formula	case	functional	remark	ε∞ (mean)
polar orthorhombic (Pca21) ZrO2 with Cr on 6.25% of the cation sites and compensating vacancies on 1.56% of the O sites	fully relaxed Zr30Cr2O63 supercell, one special quasi-random structure	DFT-r2SCAN	not checked against measurements	5.06
Ge-doped t-Hf0.5Zr0.5O2 (P42/nmc, 6.25% Ge on cation sites)	fully relaxed Hf15Zr15Ge2O64 supercell, one special quasi-random structure	r²SCAN+rVV10	not checked against measurements; the cell is held, and may deform if free	4.87